{"compound": "Ag8CuIn5", "space_group": "P3m1", "system": "Zn substituting for Ag (site 6 of 8), 3.12% Zn", "method": "DFT (PBEsol)", "lattice constant a [Å]": 3.046, "lattice constant c [Å]": 32.91, "mean distance from the doped site to its 12 nearest neighbours [Å]": 2.827, "change in volume per atom [%]": -0.264}
{"compound": "corundum-type Ti2O3", "space_group": "R-3c", "system": "yttrium on the titanium site (Y_Ti), sublattice concentration 1/16", "method": "DFT (r2SCAN)", "lattice constant a [Å]": 5.138, "lattice constant c [Å]": 13.84, "mean distance from the doped site to its 6 nearest neighbours [Å]": 2.217, "change in volume per atom [%]": 2.231}
{"compound": "Rb2NaNbOF5", "space_group": "I4mm", "method": "DFT (r2SCAN)", "lattice constant a [Å]": 6.130, "lattice constant c [Å]": 8.540}
{"compound": "CdZn5S5Se", "space_group": "Cm", "method": "hybrid DFT (HSE06)", "lattice constant a [Å]": 6.783, "lattice constant b [Å]": 3.916, "lattice constant c [Å]": 19.44}
{"compound": "Pt5SnP", "space_group": "P4/mmm", "system": "Ni substituting for Pt (11-fold site), 1 in 20", "method": "DFT (r2SCAN)", "lattice constant a [Å]": 3.944, "lattice constant c [Å]": 7.080, "mean distance from the doped site to its 2 nearest neighbours [Å]": 2.327, "change in volume per atom [%]": -0.989}
{"compound": "Mo2PtAl9", "space_group": "R3", "method": "DFT (r2SCAN)", "lattice constant a [Å]": 4.918, "lattice constant c [Å]": 26.00}
{"compound": "Nb9Mo7", "space_group": "Pm-3m", "system": "Ta substituting for Nb (next to 8 Nb), 1 in 18", "method": "DFT (r2SCAN)", "lattice constant a [Å]": 6.455, "mean distance from the doped site to its 8 nearest neighbours [Å]": 2.820, "change in volume per atom [%]": 0.010}
{"compound": "B2 CoAl", "space_group": "Pm-3m", "system": "boron on the aluminum site (B_Al), with 12.5% boron", "method": "DFT (r2SCAN)", "lattice constant a [Å]": 2.783, "mean distance from the doped site to its 8 nearest neighbours [Å]": 2.318, "change in volume per atom [%]": -4.263}
{"compound": "Au15AgIn4", "space_group": "P4/mmm", "method": "DFT (PBEsol)", "lattice constant a [Å]": 4.157, "lattice constant c [Å]": 20.49}
{"compound": "Ta2Nb3C2N3", "space_group": "P3m1", "system": "phosphorus on the carbon site (P_C) (next to 6 Ta), sublattice concentration 1/8", "method": "DFT (r2SCAN)", "lattice constant a [Å]": 3.006, "lattice constant c [Å]": 14.46, "mean distance from the doped site to its 6 nearest neighbours [Å]": 2.363, "change in volume per atom [%]": 2.159}
{"compound": "chalcopyrite CdGeP2", "system": "gold on the germanium site (Au_Ge), sublattice concentration 1/10", "method": "DFT (r2SCAN)", "lattice constant a [Å]": 5.726, "lattice constant c [Å]": 11.00, "mean distance from the doped site to its 4 nearest neighbours [Å]": 2.397, "change in volume per atom [%]": 0.391}
{"compound": "Nb2V3Rh", "space_group": "P6_3/mmc", "system": "molybdenum on the vanadium site (Mo_V), with 16.7% molybdenum", "method": "DFT (r2SCAN)", "lattice constant a [Å]": 5.021, "lattice constant c [Å]": 8.427, "mean distance from the doped site to its 6 nearest neighbours [Å]": 2.558, "change in volume per atom [%]": 1.500}
{"compound": "Zn2Al3", "space_group": "P-3m1", "system": "gallium on the aluminum site (Ga_Al) (next to 6 Al and 6 Zn), sublattice concentration 1/21", "method": "DFT (r2SCAN)", "lattice constant a [Å]": 2.774, "lattice constant c [Å]": 11.64, "mean distance from the doped site to its 12 nearest neighbours [Å]": 2.801, "change in volume per atom [%]": 0.393}
{"compound": "SnGeBi4Te8", "space_group": "P2/m", "method": "r2SCAN+rVV10", "lattice constant a [Å]": 7.592, "lattice constant b [Å]": 4.373, "lattice constant c [Å]": 14.28, "density [g/cm³]": 7.287, "mean distance to the nearest neighbour [Å]": 3.046, "β of the conventional cell [°]": 100.1}
{"compound": "K2ZnO2", "space_group": "Ibam, #72", "system": "Rb at the K position, site fraction 1/12", "method": "DFT (r2SCAN)", "lattice constant a [Å]": 5.974, "lattice constant b [Å]": 10.49, "lattice constant c [Å]": 5.384, "mean distance from the doped site to its 10 nearest neighbours [Å]": 3.039, "change in volume per atom [%]": 1.046}
{"compound": "RbLiSe", "space_group": "P4/nmm", "method": "DFT (PBEsol)", "lattice constant a [Å]": 4.566, "lattice constant c [Å]": 7.436, "density [g/cm³]": 3.671, "mean distance to the nearest neighbour [Å]": 2.905, "shortest distance between two atoms [Å]": 2.656}
{"compound": "LaVO4", "space_group": "I4_1/a", "system": "chlorine on the oxygen site (Cl_O), with 3.12% chlorine", "method": "hybrid DFT (HSE06)", "lattice constant a [Å]": 5.230, "lattice constant c [Å]": 11.99, "mean distance from the doped site to its nearest neighbour [Å]": 2.374, "change in volume per atom [%]": 2.140}
{"compound": "SrTiO3", "space_group": "Imma", "system": "Ni substituting for Ti, 1 in 6", "method": "DFT (r2SCAN)", "lattice constant a [Å]": 5.487, "lattice constant b [Å]": 7.758, "lattice constant c [Å]": 5.488, "mean distance from the doped site to its 6 nearest neighbours [Å]": 1.893, "change in volume per atom [%]": -1.985}
{"compound": "LaSnO", "space_group": "P4/nmm", "method": "DFT (r2SCAN)", "lattice constant a [Å]": 4.088, "lattice constant c [Å]": 8.419, "density [g/cm³]": 6.457, "mean distance to the nearest neighbour [Å]": 2.625, "shortest distance between two atoms [Å]": 2.374}
{"compound": "Ca2Rh4GaSn3", "space_group": "C222", "system": "bismuth on the tin site (Bi_Sn) (4-fold site), sublattice concentration 1/9", "method": "DFT (r2SCAN)", "lattice constant a [Å]": 6.232, "lattice constant b [Å]": 6.237, "lattice constant c [Å]": 10.66, "mean distance from the doped site to its 4 nearest neighbours [Å]": 2.637, "change in volume per atom [%]": 0.849}
{"compound": "fcc La", "space_group": "Fm-3m", "method": "DFT (r2SCAN)", "lattice constant a [Å]": 5.275, "density [g/cm³]": 6.285, "mean distance to the nearest neighbour [Å]": 3.730, "mean distance from La to its 12 nearest neighbours [Å]": 3.730, "measured": "a = 5.29 Å (fcc, 298 K), density 6.15 g/cm³ (fcc, 293 K)"}
{"compound": "InAl2As3", "space_group": "P1", "system": "germanium on the indium site (Ge_In) (site 2 of 2), sublattice concentration 1/4", "method": "DFT (r2SCAN)", "lattice constant a [Å]": 4.083, "lattice constant b [Å]": 7.159, "lattice constant c [Å]": 10.82, "mean distance from the doped site to its 4 nearest neighbours [Å]": 2.530, "change in volume per atom [%]": -1.047}
{"compound": "NbW3Se7Te", "space_group": "P3m1", "system": "tantalum on the tungsten site (Ta_W) (site 1 of 3), sublattice concentration 1/9", "method": "r2SCAN+D3(BJ)", "lattice constant a [Å]": 3.379, "lattice constant c [Å]": 26.10, "mean distance from the doped site to its 6 nearest neighbours [Å]": 2.576, "change in volume per atom [%]": 0.507}
{"compound": "Hf2S3Se", "system": "P substituting for Se in a sheet, 1 in 6", "method": "DFT (r2SCAN)", "lattice constant a [Å]": 7.305, "height between the outermost atoms [Å]": 3.243, "mean distance from the doped site to its 3 nearest neighbours [Å]": 2.522, "change in area per atom [%]": -0.835}